Calculations on the reaction O-MoCl4* + BH3 → O-MoHCl3* + BH2Cl (ligand swap with a co-reactant; following O-H* + MoCl5 → O-MoCl4* + HCl; the grafted Mo is bonded to one O of the surface) on hydroxylated (101) surface of α-cristobalite SiO2, 4.9 OH nm⁻², all single silanols (slab model with a 1.63 nm² lateral cell) with rev-vdW-DF2//r2SCAN+rVV10 (remark: not checked against measurements) yield an adsorption energy before reaction (negative if bound) of -0.94 eV, a reaction energy (from the separated reactants to the separated products) of 0.00 eV, a reaction energy (from the separated reactants to the adsorbed products, before desorption) of -0.66 eV and a desorption energy of the gaseous product of 0.66 eV.
Calculations on the reaction [C5H4N]* + Ru(tmm)(CO)3 → [C5H4N]Ru(tmm)(CO)2* + CO (Ru(tmm)(CO)3 = tricarbonyl(trimethylenemethane)ruthenium) at a full inhibitor layer of pyridine (bound by pyridine → C5H4N* + ½ H2; 4.6 per nm²) on bare Mo(110) (1.54 nm² cell, gas at 10 Pa) with transition-state theory on rev-vdW-DF2//r2SCAN+rVV10 (remark: not checked against measurements; from a constrained structure, not a true saddle; the final products' energy is unknown; with estimated vibrations) yield a log10 of the net rate per site in s⁻¹, ignoring competing reactions (150 °C) of -52.0, a log10 of the net rate per site in s⁻¹, ignoring competing reactions (250 °C) of -42.6 and a log10 of the net rate per site in s⁻¹, ignoring competing reactions (350 °C) of -36.2.
With HSE06 + Boltzmann transport with a constant mean free path, we obtain for intermetallic La2Ni2Zn (Immm) (r2SCAN-optimized geometry with lattice parameters a < b < c) (remark: the same calculation in r2SCAN missed its lab check; a component's sign depends on the scattering that is assumed) an ordinary weak-field Hall coefficient at 295 K (negative if electron-like) (field along a) of 1.00 ×10⁻¹⁰ m³/C, an ordinary weak-field Hall coefficient at 295 K (negative if electron-like) (field along b) of 3.44 ×10⁻¹⁰ m³/C, an ordinary weak-field Hall coefficient at 295 K (negative if electron-like) (field along c) of 1.20 ×10⁻¹⁰ m³/C and an ordinary weak-field Hall coefficient at 295 K (negative if electron-like) (averaged over directions) of 1.88 ×10⁻¹⁰ m³/C.
Calculations on a T-phase (P4mm) PbTiO3 (001) layer between two grounded Pt (001) contacts (13 cation planes thick, ending in PbO, fcc Pt strained to fit the film, abrupt single-domain model, planes counted from the interface that the polarization points away from) with r2SCAN+rVV10 (remark: not checked against measurements) yield a density of states at the Fermi level in cation plane 7 of 1e-05 per eV per cation, a density of states at the Fermi level in cation plane 8 of 2.6e-05 per eV per cation, a density of states at the Fermi level in cation plane 9 of 4.4e-05 per eV per cation, a density of states at the Fermi level in cation plane 10 of 0.00052 per eV per cation, a density of states at the Fermi level in cation plane 11 of 0.0015 per eV per cation and a density of states at the Fermi level in cation plane 12 of 0.010 per eV per cation.